compound & symmetry & case & theory & calculated widest gap near the Fermi level [eV] & calculated gap between filled and empty levels [eV] \\
\hline
Ag1 Al1 In4 Se8 & P-42m & neutral O in an interstitial position (O_{i}), 28 atoms/cell & r²SCAN+D4 & 0.825 & 0.825 \\
As1 Ga6 P4 Sb1 & C222 & neutral antisite P on the Ga sublattice (PGa) (next to 4 P), 48 atoms/cell & GW (G₀W₀@r²SCAN) & 0.579 & 0.579 \\